Computed values

W(100) without adsorbates, one impact of a neutral 8 eV He atom, incidence: normal, impact parameters: 0.93 Å (first-layer W) and 1.44 Å (W, 1.5 Å deep), slab temperature: 0 K, depth origin: topmost host atom, positive downward by r2SCAN molecular dynamics (remark: one trajectory, not a mean) -> r(projectile–nearest atom) at t = 0.7 fs 3.50 Å, r(projectile–nearest atom) at t = 4 fs 2.88 Å, r(projectile–nearest atom) at t = 7.3 fs 2.27 Å, r(projectile–nearest atom) at t = 10.7 fs 1.70 Å, r(projectile–nearest atom) at t = 14.7 fs 1.35 Å, r(projectile–nearest atom) at t = 15.4 fs 1.37 Å
uncovered (-111) face of HfO2 in the monoclinic phase, one impact of a neutral 5 eV O atom, incident along the normal, aimed at a point 0.1 Å from the highest Hf atom, on a line that passes 1.69 Å from O at the top and 0.10 Å from Hf 0.9 Å below the top, slab at 0 K, depths below the host's highest atom, negative above it by r2SCAN molecular dynamics (remark: one trajectory, not a mean) -> r(projectile–nearest atom) at t = 55 fs 1.41 Å, r(projectile–nearest atom) at t = 66.8 fs 1.70 Å, r(projectile–nearest atom) at t = 80 fs 2.37 Å, r(projectile–nearest atom) at t = 93 fs 3.30 Å